First-principles data

Task: estimate the DFT-HSE06 result for CdMg2SSe2 (space group Imm2).
Answer: lattice parameter along the a axis 4.197 Å, b 12.55 Å, c 5.916 Å, ρ_calc 3.743 g/cm³, average nearest-neighbor distance 2.509 Å and mean Mg–neighbor distance (4 nearest neighbors) 2.543 Å

Q: What does DFT-r2SCAN give for InGa2Te2 (space group Cm)?
A: The ρ_calc is 6.310 g/cm³, the average nearest-neighbor distance is 2.920 Å, the mean In–neighbor distance (6 nearest neighbors) is 3.055 Å and the mean Ga–neighbor distance (6 nearest neighbors) is 2.977 Å.

Q: What does PET-OMat-S (machine-learned potential) give for YTiGe (space group P4/nmm)?
A: The E_f is -0.7 eV/atom.

Task: estimate the PET-MAD-S 1.6+D3(BJ) (machine-learned potential) result for Al2Ga2TeSSe4 (space group Pm).
Answer: E_f -0.8 eV/atom